First-principles data

* solid Ru(C4H6)(CO)3 (C4H6 has SMILES C=CC=C), molecular crystal, space group Pnma, 4 formula units per primitive cell, hypothetical packing copied from the Fe analogue: rev-vdW-DF2 mean Ru-C bond length 2.088 Å, shortest intermolecular O-H contact 2.42 Å, shortest intermolecular O-C contact 3.18 Å, shortest intermolecular C-H contact 2.89 Å, shortest intermolecular Ru-C contact 4.35 Å